Calculated properties

r2SCAN+rVV10 gives a surface Mo atom (bonded to 10 Mo, and to Al of the adsorbate; 0.1 Å below the adsorbate-free surface's top heavy atom) beside the adsorbed product of the step AlHMe2 → AlMe2* + H* on adsorbate-free Mo (110) facet (coverage 0.89 per nm²) (remark: the product may have lower forms) a shortest bond length Mo-Mo of 2.61 Å, a longest bond length Mo-Mo of 3.25 Å and a bond length Mo-Al (to the adsorbate) of 2.69 Å.